corundum (Al2O3), gallium-vacancy pair (Ga_Al–v_O), net spin moment: 1 μB for charge -1, 0 μB for charge -2 by DFT-HSE06 (remark: such values missed their lab check) → Franck–Condon relaxation energy in charge state -1 after a vertical transition from charge state -2 1.50 eV, mean number of phonons emitted (Huang–Rhys factor) on relaxing in charge state -1 from the charge -2 geometry 43, effective mode energy in charge state -1, one-dimensional -1/-2 configuration coordinate 28 meV, Franck–Condon relaxation energy in charge state -2 after a vertical transition from charge state -1 1.46 eV, mean number of phonons emitted (Huang–Rhys factor) on relaxing in charge state -2 from the charge -1 geometry 40, effective mode energy in charge state -2, one-dimensional -1/-2 configuration coordinate 29 meV
ZrO2:(Y,H) in the polar Pca2₁ phase, 3.12% cation-site Y and 1.56% anion-site H, zero external stress, random alloy modelled by one Zr31YO63H SQS by DFT-PBEsol (remark: not checked against measurements) → mean electronic dielectric constant 5.49
a C vacancy near the interface of SiO2 on 4H-SiC(11-20), 0.7 Å into the 4H-SiC from interface 1, at a site bonded to 4 Si by DFT-r2SCAN (remark: one site in one model; the defect moves or rebonds away from this site; includes a wider rearrangement of the stack; not converged with the cell's size; the same calculation in HSE06 missed its lab check) → spacing of the (q/q−1) and (q+1/q) charge transition levels, U_eff = ε(q/q−1) − ε(q+1/q), at q = +1 0.13 eV
Ru(0001) with 1 ML of H in fcc sites, In atom (in a molecule with no bond to the surface; bonded to 3 C) of intact adsorbed InMe3, surface coverage 0.99 nm⁻² by PBEsol ΔSCF on r2SCAN+rVV10 geometries (remark: its lab check passed, but had no case like this; its calibration, in a metal, may not carry over; a charge-transfer final state, so the main line may lie higher) → In 3d5/2 BE (vs. EF, one-point calibration to experiment) 443.44 eV
reaction Sc(cyclo[C(CH2)CHCHCHCH])(MeCp)2* → Sc(MeCp)2* + cyclo[C(CH2)CHCHCHCH]* on Sc/Si-terminated ScSi(010) (axes c < a < b) by harmonic transition-state theory on rev-vdW-DF2 (remark: this method missed its lab check on barriers) → log10 of the backward rate constant in site⁻¹ s⁻¹ at 300 °C and unit coverages 5.6
carbon-doped oxide (SiCOH) with one CH3 per Si (amorphous Si22C22O33H66 model), one Cl2 molecule, guest in the most stable position of one cell, its centre 2.24 Å from the nearest atom of the empty glass, nearest guest–host pair Cl–O at 2.68 Å by r2SCAN on r2SCAN+rVV10 geometries (remark: not checked against measurements; the glass is a bond-switching model; for the intact gas, which may also react with the glass) → insertion energy (from the gas phase, negative when bound) 0.02 eV
monoclinic ZrO2 (space group P21/c), Si on Zr's site, neutral, Si relaxed off the site by DFT-PBEsol → d(Si–O) for the 4th closest O atom among the neighbours of Si and of its initial site 1.73 Å, longitudinal spring constant between silicon and its 4th nearest oxygen atom among the neighbors of its relaxed and initial positions 10.8 eV/Å², d(Si–O) for the 5th closest O atom among the neighbours of Si and of its initial site 2.69 Å, longitudinal spring constant between silicon and its 5th nearest oxygen atom among the neighbors of its relaxed and initial positions -2.9 eV/Å², d(Si–O) for the 6th closest O atom among the neighbours of Si and of its initial site 2.80 Å, longitudinal spring constant between silicon and its 6th nearest oxygen atom among the neighbors of its relaxed and initial positions -2.6 eV/Å²
CoSi2 film grown by thermal ALD from successive Co(CH2CHCH2)(CO)3, SiHCl3 and H2 exposures, in that order, on Si-terminated CoSi2(111), doses: 10 Pa for 2 s then 100 Pa for 10 s then 100 Pa for 10 s, with 5 s purges by a mean-field microkinetic model on rev-vdW-DF2 (worse than guessing on published processes) (remark: this model missed its lab check; growth from the precursor alone may be false; the model has no sink for the precursor's carbon, so any that stays limits growth; saturation is unsure, as dense layers rebuild the surface; unlimited, CVD-like growth from an endless supply of gas, off the film's composition, with solid C favoured) → net Co atom uptake per ALD cycle at 400 °C 15 atoms/nm²
clean wurtzite ZnO(10-10), surface O atom (bonded to H and 3 Zn; level with the adsorbate-free surface's top heavy atom) beside reacted HBr (split into Br (on Zn) and H (on O)), surface coverage 0.75 nm⁻² by r2SCAN on r2SCAN+rVV10 geometries (remark: other products may be lower) → initial-state Bader charge of O (no core hole) -1.29 e, net Bader charge of the core-ionized oxygen atom, core-hole charge included -0.84 e
amorphous mixed oxide of indium, gallium and zinc in the atomic proportions 1:4:1, Zn atom (bonded to 4 O; 3.10 Å from the defect) at interstitial H (charge -1; as H on metal; nearest metals In at 1.9 Å, Ga at 1.9 Å, Zn at 2.6 Å, Ga at 2.8 Å and Zn at 3.1 Å) by DFT-r2SCAN (remark: not checked against measurements; a learned potential made the glass; usually not the lowest form at this charge; includes a lasting rearrangement of the glass; without the cell's charged background, about 0.2 eV higher per unit of positive charge; with the core hole its sign may differ) → initial-state zinc 1s core-electron binding energy minus its mean value in the film without defects 0.06 eV, change in the atom's initial-state Zn 1s binding energy on introducing the defect 0.07 eV
N_O with added H near the a-Al2O3/a-InGaZnO4 interface, in the amorphous InGaZnO4, 0.2 Å away from interface 1 by DFT-r2SCAN (remark: one site in one model; the glass itself may hold the carrier; the passivant doesn't stay bonded at the defect; includes a wider rearrangement of the stack; its depth differs with its charge; the same calculation in HSE06 missed its lab check) → Fermi level above the amorphous InGaZnO4 VBM at which charge states +5 and 0 have equal formation energy 1.10 eV
adsorbed SiH3Cl on tetragonal WSi2(112) (Si termination, 12.1 F/nm² preadsorbed), cell cross-section 1.24 nm^2 by r2SCAN+rVV10//rev-vdW-DF2 (remark: the same calculation in rev-vdW-DF2 missed its lab check on clean surfaces; the surface itself rearranges; an adsorbed state may be short-lived; the layer has a lower arrangement that the search missed; the search may have missed a lower arrangement of the layer; may include a further rebuilding of the surface) → E_ads (negative if bound) -0.36 eV, coverage-induced change in adsorption energy from the clean surface (positive if weaker) -0.02 eV
homogeneous gas reaction SiH(CH3)3 + NH2 → SiH(CH2)(CH3)2 + NH3 (abstraction route) by transition-state theory with Eckart tunneling on ωB97M-V//ωB97X-D3(BJ) → log10 rate constant (cm3 molecule-1 s-1, 100 °C, high-P limit) -16.9, log10 rate constant (cm3 molecule-1 s-1, 200 °C, high-P limit) -16.2, log10 rate constant (cm3 molecule-1 s-1, 300 °C, high-P limit) -15.7, log10 rate constant (cm3 molecule-1 s-1, 400 °C, high-P limit) -15.2
c-In2O3, phosphorus interstitial, charge state +5, free-carrier scattering neglected, defect concentration 1 × 10²⁰ cm⁻³ by PBEsol (partly with r2SCAN force constants) + T-matrix and Boltzmann transport (remark: the same calculation in r2SCAN missed its lab check on dopants that give free carriers; the defect's scattering is probably a little low; rough, as an atom is too loosely held to be harmonic) → mean phonon-defect scattering rate τ⁻¹ at a frequency of 0.5 THz 16 ns⁻¹, mean phonon-defect scattering rate τ⁻¹ at a frequency of 1 THz 220 ns⁻¹, mean phonon-defect scattering rate τ⁻¹ at a frequency of 1.5 THz 190 ns⁻¹, mean phonon-defect scattering rate τ⁻¹ at a frequency of 2 THz 240 ns⁻¹, mean phonon-defect scattering rate τ⁻¹ at a frequency of 3 THz 220 ns⁻¹, mean phonon-defect scattering rate τ⁻¹ at a frequency of 4 THz 210 ns⁻¹
interstitial O near the interface of SiO2 on Si(001), 0.4 Å into the Si from interface 1, bonded to 2 Si at charge +2, bonded to 2 Si at charge -2 by DFT-r2SCAN (remark: one site in one model; shallow levels aren't counted; the defect moves or rebonds away from this site) → stable charge q for EV ≤ EF ≤ EC of Si 0.00 e
CH2C(CH2)NH on the Hf/N-terminated (100) surface of HfN by rev-vdW-DF2 (remark: this method missed its lab check) → E_f [CH4(g)/NH3(g)/H2(g) reference] 1.55 eV